Simulation summary

- H interstitial close to the Si(110)/SiO2 interface, 7.5 Å into the Si from interface 2, bonded to 2 Si at charge +1, bonded to 1 Si at charge -1: TASK (remark: one site in one model; shallow levels aren't counted) thermodynamically stable charge state with the Fermi level at the Si valence band maximum 1 e, stable charge q with the Fermi energy at the bottom of the Si conduction band -1 e
- interstitial H near the interface of HfO2/SiO2 on Si(110), 2.3 Å into the amorphous HfO2 from interface 3, the second interface of SiO2 with HfO2, bonded to 1 O at charge +1, bonded to 3 Hf at charge -1: TASK (remark: one site in one model; shallow levels aren't counted; its depth differs with its charge) thermodynamically stable charge state with the Fermi level at the Si valence band maximum 1 e, stable charge q with the Fermi energy at the bottom of the Si conduction band -1 e
- N vacancy close to the Si(001)/Si2N2O interface, at a depth of 1.7 Å in amorphous Si2N2O from interface 2, 3-fold coordinated by Si: TASK (remark: one site in one model; shallow levels aren't counted; a nearby site is lower; a lower state of another sort isn't counted) thermodynamically stable charge state with the Fermi level at the Si valence band maximum 1 e, stable charge q with the Fermi energy at the bottom of the Si conduction band 0.00 e
- N vacancy close to the Si(001)/Si3N4 interface, at a depth of 2.4 Å in amorphous Si3N4 from interface 1, 3-fold coordinated by Si: TASK (remark: one site in one model; shallow levels aren't counted; includes a wider rearrangement of the stack) thermodynamically stable charge state with the Fermi level at the Si valence band maximum 1 e, stable charge q with the Fermi energy at the bottom of the Si conduction band -1 e